DFT (r2SCAN) gives TiO2 (titania) [I41/amd] (anatase, pulled along [001] with all other stresses relaxed to zero) (remark: past the first instability in r2SCAN) a transverse strain along [100] at 17.5% tensile strain of -5.1 %, a transverse strain along [100] at 20% tensile strain of -5.7 %, a transverse strain along [100] at 22.5% tensile strain of -6.3 % and a transverse strain along [100] at 25% tensile strain of -6.9 %.

DFT (r2SCAN) predicts that Re (rhenium) [P63/mmc] (under uniaxial tension along [2-1-10], all other stress components relaxed) (remark: in r2SCAN the structure is unstable, or nearly so, even before it's strained; the structure may change to another form before the highest stress) has a strain perpendicular to both the pulling direction and [0001] at 15.6% axial extension of -6.4 %, a strain perpendicular to both the pulling direction and [0001] at 16.2% axial extension of -6.7 % and a strain perpendicular to both the pulling direction and [0001] at 17.5% axial extension of -7.5 %.

r2SCAN+rVV10 gives WS2 [P63/mmc] (2H polytype, in tension along [2-1-10], other stresses relaxed) a transverse strain along [0001] at 1% tensile strain of -0.1 %, a transverse strain along [0001] at 2.5% tensile strain of -0.4 %, a transverse strain along [0001] at 5% tensile strain of -0.8 %, a transverse strain along [0001] at 7.5% tensile strain of -1.3 %, a transverse strain along [0001] at 10% tensile strain of -1.7 % and a transverse strain along [0001] at 12.5% tensile strain of -2.2 %.

DFT (r2SCAN) predicts that an ordered alloy formed by replacing 1 out of every 16 Ru atoms with Ta in Ru (ruthenium metal) [P63/mmc] (P-6m2 Ru15Ta cell, zero net charge, [0001] tensile loading, transverse and shear stresses relaxed) (remark: run without spin, though a magnetic state lies lower at the highest stress) has a strain perpendicular to both the pulling direction and [2-1-10] at 11.2% axial extension of -2.0 %, a strain perpendicular to both the pulling direction and [2-1-10] at 12.5% axial extension of -2.3 % and a strain perpendicular to both the pulling direction and [2-1-10] at 15% axial extension of -2.8 %.